First-principles data

CeGa3B3 [R3m, No. 160] | GGA-PBEsol | density 5.356 g/cm³ | mean distance to the nearest neighbour 1.970 Å | lattice constant a 7.434 Å | lattice constant c 7.417 Å | mean distance from the Ce site to its 3 nearest neighbours 2.770 Å
TaCoAl2 [I4/mmm, No. 139] | GGA-PBEsol (remark: not the ground state) | density 8.545 g/cm³ | mean distance to the nearest neighbour 2.675 Å | lattice constant a 3.783 Å | lattice constant c 7.982 Å | mean distance from the Co site to its 12 nearest neighbours 2.724 Å
Ca2FeNbO6 [P4/mmm, No. 123] | GGA-PBE | density 4.453 g/cm³ | mean distance to the nearest neighbour 2.080 Å | lattice constant a 3.917 Å | lattice constant c 7.896 Å | mean distance from the Fe site to its 6 nearest neighbours 1.966 Å
RuNi [Pm-3m] | GGA-PBE | density 10.70 g/cm³ | mean distance to the nearest neighbour 2.525 Å | lattice constant a 2.916 Å | shortest distance from Ru to another atom 2.525 Å